DFT results

* ordered Ba$_{0.25}$Sr$_{0.75}$InAs$_{0.5}$P$_{0.5}$ (I4mm, tetragonal), 1/1 superlattice: PET-MAD-S 1.6 (machine-learned potential) V/N 31 A^3/atom
* Hf4Ga2BC (R3m), 1 + 1 superlattice: PET-OMat-S (machine-learned potential) formation enthalpy -0.6 eV atom⁻¹
* Hf3Al (Pmmn): r²SCAN electronic DOS in a window of about ±0.4 eV centered on the Fermi energy 0.724 states/eV per atom
* ordered CdSi$_{0.5}$Ge$_{0.5}$N$_{2}$ (P222$_{1}$, orthorhombic), 2/2 superlattice: PET-OMAD-S (machine-learned potential) bulk modulus B$_{0}$ 167 GPa
* Sc$_{4}$Ru$_{2}$LiCu (P4/nmm, tetragonal), 2/2 superlattice: GGA-PBEsol formation enthalpy -0.4 eV atom⁻¹
* Ta2WTi (P4/mmm): r2SCAN+SOC formation enthalpy 0.0 eV atom⁻¹
* FeB-type TiB: r²SCAN formation enthalpy -0.9 eV atom⁻¹ [lab value: formation enthalpy -160 kJ/mol (298 K)]
* ordered Mg$_{0.5}$Cd$_{0.5}$GeP$_{2}$ (R3m, rhombohedral), 1/1 superlattice: PET-MAD-S 1.6 (machine-learned potential) elastic stiffness c44 25.48 GPa, Poisson's ratio from the Hill-averaged bulk and shear moduli 0.322, v$_{L}$ (polycrystal) 5.014 km/s, transverse elastic wave velocity in the polycrystal 2.571 km/s, Debye temperature derived from elastic moduli 302.0 K